Calculations on the band of the Si-O stretch of OH bonded to Si (mixed with the bend of OH bonded to Si; motion of the slab's own bonds; 5 modes per cell) at the reacting site before the step O-SiMe3* + SiCl4 → O-SiCl3* + SiMe3Cl (earlier: SiMe3(NMe2) binds at O-H and loses NMe2 as HNMe2) on SiO2(101) (α-cristobalite, 4.9 single silanols/nm²) (slab model with a cell area of 1.6 nm²) with PBEsol (remark: such values missed their lab check in r2SCAN+rVV10) yield a harmonic vibrational frequency (intensity-weighted average) of 903 cm^-1.